DFT results

1. gaseous SiH3(nPr), name: propylsilane: binary-encounter-Bethe (BEB) theory on Hartree-Fock orbitals with an ωB97M-V threshold (remark: not checked against measurements) maximum total ionisation cross section by electron impact 12.4 Å², energy of the electron-impact ionisation cross-section maximum 70 eV
2. gaseous ZrCpMe2, name: (cyclopentadienyl)dimethylzirconium: binary-encounter-Bethe (BEB) theory on Hartree-Fock orbitals with an ωB97M-V threshold (remark: not checked against measurements; Hartree-Fock's electronic state may differ from DFT's) maximum total ionisation cross section by electron impact 22.1 Å², energy of the electron-impact ionisation cross-section maximum 70 eV
3. gaseous SrO, name: strontium monoxide: binary-encounter-Bethe (BEB) theory on Hartree-Fock orbitals with an ωB97M-V threshold (remark: not checked against measurements) maximum total ionisation cross section by electron impact 9.18 Å², energy of the electron-impact ionisation cross-section maximum 52 eV
4. gaseous AlMe(NH2), name: amido(methyl)aluminium: binary-encounter-Bethe (BEB) theory on Hartree-Fock orbitals with an ωB97M-V threshold (remark: not checked against measurements) maximum total ionisation cross section by electron impact 9.08 Å², energy of the electron-impact ionisation cross-section maximum 64 eV